RbKCd$_{2}$P$_{2}$ (P$\bar{3}$m1, #164) | PET-OMAD-S (machine-learned potential) | volume per atom: 28.4 A^3/atom
SrPtH2 (R-3m) | DFT-HSE06 | volume per atom: 17.0 A^3/atom